Computed values

formula & space group & case & method & remark & mean electron effective mass [electron masses] \\
\hline
Zr₂SnGeSi₂N₈ & Pm, No. 6 & - & PBE & - & 0.53 \\
BaSrZn₂O₂S₂ & Amm2, No. 38 & - & r2SCAN+D3(BJ) & - & 0.43 \\
ordered W₀.₅Mo₀.₅Se₂ & Pmma, No. 51 & - & LDA & doubtful & 0.66 \\
HfTiSi₂C₄ & P3m1, No. 156 & - & rev-vdW-DF2 & - & 0.57 \\
SnGe₂SiO₈ & P1̄, No. 2 & - & AM05 & - & 0.26 \\
AlHfZrNbO₈ & I4̄, No. 82 & - & r2SCAN & - & 1.42 \\
NaLi5CdCl8 & Immm & - & PBE & - & 0.50 \\
SiGe₃N₄O₂ & P1, No. 1 & - & RPBE & - & 0.42 \\
ordered Sn₀.₅Ge₂.₅N₄ & Pm, No. 6 & - & MS2 & - & 0.21 \\
Cd₂TiSnO₆ & R3, No. 146 & - & LDA & - & 0.34 \\
Hf3S4Se2 & Cm & sheet, 2 layers & PBE+D3(BJ) & doubtful & 0.40 \\
CaZnSnSe₄ & Aem2, No. 39 & - & PBEsol & - & 0.23 \\
Ba₂CaHf₂ZrO₉ & Amm2, No. 38 & - & PBEsol & - & 0.54 \\
ordered SnS₀.₅Se₀.₅ & Amm2, No. 38 & sheet, 2 layers & rev-vdW-DF2 & - & 0.11 \\
LiCuS & P4₂/mmc, No. 131 & - & r2SCAN & - & 0.15 \\
CaCdZn₂Br₈ & P1̄, No. 2 & - & PBE+D3(BJ) & - & 0.30 \\